## Ir in Fm-3m, no. 225, S bound to a monovacancy, vacancies in thermal equilibrium, S2 partial pressure of 1 bar, neglecting compound formation
RPBE on rescaled r2SCAN geometries results
remark: not checked against measurements
log10 of the solubility in S atoms per host atom (100 °C): -30.1
log10 of the solubility in S atoms per host atom (400 °C): -18.4
log10 of the solubility in S atoms per host atom (800 °C): -12.9

## cubic rocksalt (B1) AlN with 4.17% lanthanum substitution on the cation sublattice, stress-free, Al46La2N48 SQS supercell, one configuration
r²SCAN results
remark: not checked against measurements
lattice constant a: 4.120 Å

## the gas-phase protolysis Co(CH2CHCH2)(CO)3 + CH3OH → Co(CH3O)(CO)3 + CH3CHCH2
PBE0-D3(BJ)//ωB97X-D3(BJ) results
remark: the same calculation in ωB97M-V missed its lab check on transition metals' reaction enthalpies
reaction enthalpy at 298 K: 38.0 kJ/mol

## a-InGaZnO4 (cooling rate 3 K/ps), O atom (bonded to 1 Ga and 3 Zn at 1.83 to 2.30 Å), non-defective cell, melt-quench realization 8
LAK on r2SCAN geometries results
remark: such values missed their lab check; a learned potential made the glass
quadrupole coupling C_Q of ¹⁷O: 2.91 MHz

## Pd3Te2 (palladium telluride) in Cmcm, no. 63, r²SCAN geometry, a < c < b setting
r²SCAN results
ballistic conductance per area (across the (001) plane): 0.650 ×10¹⁵ S/m²
ballistic conductance per area (across the (100) plane): 0.623 ×10¹⁵ S/m²
ballistic conductance per area (across the (010) plane): 0.410 ×10¹⁵ S/m²
ballistic conductance per area (across the (110) plane): 0.607 ×10¹⁵ S/m²
ballistic conductance per area (across the (101) plane): 0.633 ×10¹⁵ S/m²
ballistic conductance per area (across the (011) plane): 0.621 ×10¹⁵ S/m²

## RhSi in Pnma, 0.2 at.% excess Si
PBEsol + dilute-defect thermodynamics results
remark: the same calculation in r2SCAN missed its lab check on diffusion in compounds
effective activation energy at 300 °C of diffusion by the Si vacancy, formation plus migration (along c): 5.47 eV
effective activation energy at 300 °C of diffusion by the Si interstitial, formation plus migration (along c): 1.96 eV

## intermediate in the aqueous cleavage of the Si-Br bond of SiH3-Br by HF, 3 further explicit waters, etchant at 1 mol/L, associative path; at this point: adduct
B3LYP-D4/C-PCM results
Si-Br distance (bond to the leaving group): 2.821 Å
Si-F distance (new bond): 1.723 Å
angle between the new bond and the bond to the leaving group: 180 degrees

## Al2O3(0001) (α phase, clean surface), surface Al atom (bonded to 3 O, and to Cl of the adsorbate; 0.7 Å above the adsorbate-free surface's top heavy atom; one of 2 alike) beside reacted BCl3 (split into BCl2 (on Al and O) and Cl (on Al)), adsorption density 0.73 nm⁻²
HSE06 ΔSCF on r2SCAN+rVV10 geometries results
remark: its lab check passed, but had no case like this; other products may be lower
core-level Al 2p3/2 binding-energy shift (relative to the substrate's own line): 0.02 eV

## gaseous Sb(SiH3)2, name: bis(silyl)antimony
ωB97M-V//ωB97X-D3(BJ) results
change in the cation's energy on relaxing from the neutral's geometry: -0.22 eV
change in the anion's energy on relaxing from the neutral's geometry: -0.14 eV

## aqueous Si-O scission with the H3PO4/H3O⁺ pair as the etchant (Si(OH)2F-OSi(OH)3 cluster for SiO2), 3 additional explicit water molecules, 1 M preassociated etchant, associative pathway
ωB97M-V/C-PCM//B3LYP-D4 results
remark: this method missed its lab check
Gibbs energy of the product complex relative to the separated reactants (25 °C): 29.8 kJ/mol

## O diffusing outward at the Si-terminated (111) surface of TiSi2 in the C54 structure, axes a < b < c, the most weakly bound atom of an adsorbed layer of 10.3 O atoms/nm² (7 per cell), with the others left on the surface, from its most stable site up to 2.15 Å deep to that on the surface
r2SCAN+rVV10 + harmonic transition-state theory on rescaled rev-vdW-DF2 geometries and vibrations results
remark: not checked against measurements; the clean surface is partly reconstructed; metastable, as a structure with another adatom moved lies lower
log10 of the rate constant in s⁻¹ (200 °C): -12.2
log10 of the rate constant in s⁻¹ (300 °C): -7.8
log10 of the rate constant in s⁻¹ (400 °C): -4.8

## bond scission of adsorbed CH3CHCH2 that gives CH2CHCH2* and H* on rhodium (111)
rev-vdW-DF2 results
C-H distance in the transition state (breaking bond): 1.34 Å
magnitude of the transition state's imaginary frequency (rigid slab): 373 cm-1
net Bader charge on the adsorbate in the transition state: -0.02 e
zero-point correction to the forward barrier: -0.13 eV